Computed values

compound & symmetry & case & experimental value & functional & remark & result \\
\hline
Au1 Cd1 Sr2 & Amm2, #38 & - & - & PET-OMat-S (machine-learned potential) & - & B$_0$ 29 GPa \\
delafossite YCuO$_2$ & R-3m, #166 & under biaxial strain of +2% in the (11-20) plane, other dimensions fixed & - & r2SCAN+SOC & - & E$_{strain}$ 12.15 meV/atom; average in-plane stress (σ$_{xx}$ + σ$_{yy}$)/2 (tensile > 0) 6.083 GPa \\
V2InN & P63/mmc & on the lattice of Ti2InN & - & DFT-PBEsol & - & phonon-limited in-plane resistivity ρ$_{ab}$ at 300 K 46.50 uOhm cm; phonon-limited electrical resistivity ρ$_c$ at 300 K 80.58 uOhm cm; electron-phonon coupling parameter 0.693; mean free path l$_e$ of conduction electrons at 300 K 2.226 nm \\
chalcopyrite ZnSiN$_2$ & - & biaxially strained by +2% in the (110) plane & - & hybrid DFT (HSE06) & - & volume 10.5 A^3/atom \\
Al3 As1 P2 & Pmn2$_1$, #31 & - & - & DFT (r2SCAN) & - & hole conductivity effective mass (directional harmonic mean) 0.409 m_e \\
ilmenite-type MgSnO3 & R-3 & - & a = 5.234 Å (rhombohedral) & DFT (r2SCAN) & - & mass density 5.621 g cm⁻³; mean NN distance 2.038 angstrom; unit-cell edge length a 5.265 angstrom; unit cell dimension c 14.10 angstrom; mean nearest-neighbour (NN) distance of magnesium for a coordination number of 6 2.127 angstrom \\
Zr2TaNbGe2 & Immm & - & - & hybrid DFT (HSE06) & - & volume 18.5 A^3/atom \\
Hf1 N6 Nb2 V3 & P312, #149 & - & - & DFT (r2SCAN) & doubtful & near-Fermi-level density of states (DOS, window half-width ≈ 0.4 eV) 0.271 states/eV per atom; spin polarization ratio near the Fermi energy -35.49 %; maximum local spin moment 1.540 μ_B \\
F6 K1 P1 & R-3, #148 & - & F6 K1 P1 (phase not stated): formation enthalpy -3.028 eV/atom & MS-B86bl & doubtful & E$_f$ -2.64 eV/atom \\
NaAlPo2 & I4/mcm & - & - & DFT (r2SCAN) & doubtful & hole conductivity effective mass (directional harmonic mean) 0.621 m_e \\
F2 La2 S1 Se1 & Imm2, #44 & - & - & PET-MAD-S 1.6 (machine-learned potential) & - & volume 20.6 A^3/atom \\
Cu1 Se2 Ti3 Zr3 & P-62m, #189 & - & - & DFT (r2SCAN) & - & phonon-limited in-plane resistivity ρ$_{ab}$ at 300 K 155.0 uOhm cm; phonon-limited electrical resistivity ρ$_c$ at 300 K 20.22 uOhm cm; electron-phonon coupling parameter 0.246; mean free path l$_e$ of conduction electrons at 300 K 5.688 nm \\
Br1 Si2 & R-3m, #166 & - & - & rev-vdW-DF2 & - & lowest Γ-point phonon frequency excluding acoustic modes (imaginary reported as negative) 43.94 cm-1; directionally averaged lattice thermal conductivity κ$_L$ at 300 K 11.59 W/mK; in-plane (⊥ c) lattice thermal conductivity at 300 K 16.86 W/mK; mean κ$_{lat}$ of the monoisotopic crystal at T = 300 K 11.99 W/mK \\
Ge2 Mo1 Nb3 Si2 & Pmm2, #25 & - & - & SCAN+rVV10 & - & volume 15.9 A^3/atom \\
Fe1 Mn2 Si1 & F-43m, #216 & - & - & DFT (LDA) & not the ground state; doubtful: it includes the strain energy of another functional's geometry & E$_f$ -0.23 eV/atom \\
Al3 Rh1 & Pm-3m, #221 & - & - & DFT (LDA) & - & volume 13.9 A^3/atom \\